Crystal & Symmetry & Method & Doping-limit window width [eV] \\
\hline
tetragonal ordered Mg$_{0.4}$Cd$_{0.6}$Se & I$\bar{4}$m2 & derived from HSE06, and from the study of doping limits (r2SCAN+rVV10, against HSE06's band edges) & 2.72 \\
ZrOTe & P4/nmm & derived from HSE06, and from the study of doping limits (r2SCAN+rVV10, against HSE06's band edges) & 2.22 \\
orthorhombic HfGeSe$_{3}$ & Pnma & derived from HSE06, and from the study of doping limits (r2SCAN+rVV10, against HSE06's band edges) & 1.28 \\
CuZn2InSe4 & I-42m & derived from HSE06, and from the study of doping limits (r2SCAN, against HSE06's band edges) & 0.97 \\
CuAlTe2 & I-42d & derived from HSE06, and from the study of doping limits (r2SCAN+rVV10, against HSE06's band edges) & 1.15 \\
BeO & F-43m & derived from HSE06, and from the study of doping limits (r2SCAN, against HSE06's band edges) & 6.59 \\
monoclinic copper germanium sulfide & Cc & derived from HSE06, and from the study of doping limits (r2SCAN, against HSE06's band edges) & 1.19 \\
tetragonal ordered Ga$_{0.5}$Al$_{0.5}$P & P$\bar{4}$m2 & derived from HSE06, and from the study of doping limits (r2SCAN, against HSE06's band edges) & 3.05 \\
monoclinic ZnGeSbAs & Cc & derived from HSE06, and from the study of doping limits (r2SCAN+rVV10, against HSE06's band edges) & 0.96 \\
tetragonal ordered MgSn$_{0.5}$Ge$_{0.5}$P$_{2}$ & I$\bar{4}$ & derived from HSE06, and from the study of doping limits (r2SCAN, against HSE06's band edges) & 1.22 \\
tetragonal SnGa$_{4}$Sb$_{2}$Te & I$\bar{4}$2m & derived from HSE06, and from the study of doping limits (r2SCAN, against HSE06's band edges) & 0.22 \\
orthorhombic Mg$_{3}$TeSe$_{2}$ & Cmc2$_{1}$ & derived from HSE06, and from the study of doping limits (r2SCAN+rVV10, against HSE06's band edges) & 3.38 \\
stannite Cu2CdSiTe4 & I-42m & derived from HSE06, and from the study of doping limits (r2SCAN, against HSE06's band edges) & 0.64 \\
orthorhombic SnCu$_{2}$Rb$_{2}$Te$_{4}$ & Ibam & derived from HSE06, and from the study of doping limits (r2SCAN+rVV10, against HSE06's band edges) & 0.82 \\
MgGa2Se2S2 & R-3m & derived from HSE06+D3, and from the study of doping limits (r2SCAN+rVV10, against HSE06's band edges) & 2.05 \\
pyrite-type SnN$_{2}$ & - & derived from HSE06, and from the study of doping limits (r2SCAN, against HSE06's band edges) & 2.44 \\
MgAl2O4 spinel & Fd-3m & derived from HSE06, and from the study of doping limits (r2SCAN, against HSE06's band edges) & 3.63 \\
In4SbP3 & Amm2 & derived from HSE06, and from the study of doping limits (r2SCAN+rVV10, against HSE06's band edges) & 1.94 \\
orthorhombic SnCdCu$_{2}$Te$_{2}$Se$_{2}$ & Fmm2 & derived from HSE06, and from the study of doping limits (r2SCAN+rVV10, against HSE06's band edges) & 0.46 \\
monoclinic K$_{3}$BP$_{2}$ & C2/c & derived from HSE06, and from the study of doping limits (r2SCAN, against HSE06's band edges) & 2.48 \\
α-strontium metatantalate & - & derived from HSE06, and from the study of doping limits (r2SCAN, against HSE06's band edges) & 3.72 \\
orthorhombic ordered ZnSn$_{0.5}$Ge$_{0.5}$N$_{2}$ & Pmn2$_{1}$ & derived from HSE06, and from the study of doping limits (r2SCAN, against HSE06's band edges) & 1.56 \\
monazite-type terbium phosphate & - & derived from HSE06, and from the study of doping limits (r2SCAN, against HSE06's band edges) & 4.47 \\
monoclinic SnCdSbP & Cc & derived from HSE06, and from the study of doping limits (r2SCAN+rVV10, against HSE06's band edges) & 0.94 \\